Simulation summary

formula, system, functional, remark, initial-state chemical shift of the O 1s binding energy from its mean in the defect-free film [eV], initial-state chemical shift of the O 1s XPS binding energy from the same atom's defect-free value [eV]
"In-Ga-Zn oxide (amorphous, 2:3:1 metal atomic ratio)", "O atom (neighbours Ga at 1.80 Å (which has 5 O), In at 2.03 Å (6 O), In at 2.11 Å (6 O); 3.92 Å from the defect) at an O vacancy (charge 0; the missing O was bonded to 1 In, 1 Ga and 2 Zn; nearest metals Ga at 1.3 Å, Zn at 1.8 Å, Zn at 1.9 Å, In at 2.4 Å and In at 3.3 Å)", r2SCAN, not checked against measurements; a learned potential made the glass; with the core hole its sign may differ, -1.21, -1.23
"In-Ga-Zn oxide (amorphous, 2:1:2 metal atomic ratio)", "O atom (bonded to 1 In and 3 Zn; 3.49 Å from the defect) at an O vacancy holding two H (charge +2; as one H on metal and a hydroxyl; the missing O was bonded to 3 In and 1 Zn; nearest metals Zn at 1.9 Å, In at 2.1 Å, In at 2.2 Å, Ga at 3.7 Å and In at 3.8 Å)", r2SCAN, "not checked against measurements; a learned potential made the glass; without the cell's charged background, about 0.2 eV higher per unit of positive charge; with the core hole its sign may differ", 0.12, -0.19